{"compound": "Si", "system": "nearest-neighbor V(Si)–Se(Si) pair, charge 0, spin 1, about C3v symmetry, nucleus: Si with 4 Si at 2.36 to 2.37 Å, 3.99 Å from the atom with the most spin, mean of 6 alike", "method": "HSE", "remark": "the ground state is unsure", "net spin within the atom's Voronoi cell [electrons]": 0.032, "integrated s spin density inside the atomic PAW sphere [electrons]": 0.003, "p-orbital spin population in the atom's PAW sphere [electrons]": 0.012, "Nd↑ − Nd↓ in the atom's PAW sphere [electrons]": 0.001}